Calculated properties

Calculations on S on As's site next to interstitial H in zinc-blende GaAs (F-43m) (charge +1, spin 1/2, about C3v symmetry, nucleus: As with 4 Ga at 2.42 to 2.46 Å, 3.64 Å from the atom with the most spin, mean of 3 alike) with HSE06 (remark: this charge is never the stable one) yield a quadrupole coupling constant e²qQ/h of ⁷⁵As of 12.8 MHz, an EFG asymmetry parameter η of 0.64 and a local spin population from Voronoi analysis of 0.005 electrons.